Simulation summary

α-Al2O3 (R-3c), Cl on O's site next to Si on Al's site, charge 0 | r2SCAN | avg. Bader charge (2 O sites, 1.7 Å from defect center) -1.69 e | O Bader charge (one atom, 2.2 Å from the defect center) -1.69 e | avg. Bader charge (2 O sites, 2.4 Å from defect center) -1.64 e | Al Bader charge (one atom, 2.6 Å from the defect center) 2.49 e | O Bader charge (one atom, 2.8 Å from the defect center) -1.67 e | Al Bader charge (one atom, 2.8 Å from the defect center) 2.50 e